DFT results

At the LDA level, Cd substituting for Al (site 2 of 3) in Al$_{3}$Ga$_{5}$AsSb$_{7}$ [Pmm2] (on 1 of 6 sublattice sites) (remark: doubtful: it includes the strain energy of another functional's geometry) shows a substitution energy E$_{sub}$ of 0.8 eV. According to PBEsol, vanadium substituting for Hf (site 1 of 3) in SnHf$_{3}$O$_{8}$ [P2] (on 1 of 6 sublattice sites) has a substitution energy E$_{sub}$ of 4.1 eV. According to r2SCAN, Lu substituting for Y in GaIr$_{2}$YSi [P4/nmm] (on 1 of 8 sublattice sites) has a substitution energy E$_{sub}$ of 0.1 eV. At the PBEsol level, Pb substituting for Ta in Mn$_{2}$TaGe [P4/mmm] (on 1 of 8 sublattice sites) shows a substitution energy E$_{sub}$ of 3.3 eV. At the PBEsol level, Ge substituting for vanadium in D022 vanadium trialuminide [I4/mmm] (on 1 of 9 sublattice sites) shows a substitution energy E$_{sub}$ of 2.9 eV. According to r2SCAN+rVV10+SOC, Au substituting for Pd in Pt9Pd2Sb [P4/mmm] (1 in 8) (remark: doubtful: it includes the strain energy of another functional's geometry) has a substitution energy E$_{sub}$ of 0.3 eV. At the PBEsol level, Mn substituting for Mo in Pt$_{3}$Mo [P4/mmm] (on 1 of 9 sublattice sites) shows a substitution energy E$_{sub}$ of 0.4 eV. At the HSE06+D3(BJ) level, Br substituting for Te (site 2 of 5) in TiPt4Se5Te5 [P3m1] (1 in 15) shows a substitution energy E$_{sub}$ of 0.7 eV. At the r2SCAN level, Ba substituting for La in RuLaSi$_{2}$ [P2$_{1}$/m] (on 1 of 8 sublattice sites) shows a substitution energy E$_{sub}$ of 1.7 eV. At the r2SCAN+SOC level, Ti substituting for Sc in InSc$_{2}$YN [P2/m] (on 1 of 12 sublattice sites) (remark: doubtful: it includes the strain energy of another functional's geometry) shows a substitution energy E$_{sub}$ of 0.9 eV. At the GAM level, Cd substituting for Ca (4-fold site) in SnCa$_{3}$F$_{2}$ [Cmcm] (on 1 of 12 sublattice sites) (remark: doubtful: it includes the strain energy of another functional's geometry) shows a substitution energy E$_{sub}$ of 1.9 eV. At the BEEF-vdW level, Bi substituting for Sb in Ba2SrSb2 [P-3m1] (1 in 12) (remark: doubtful: it includes the strain energy of another functional's geometry) shows a substitution energy E$_{sub}$ of 0.3 eV.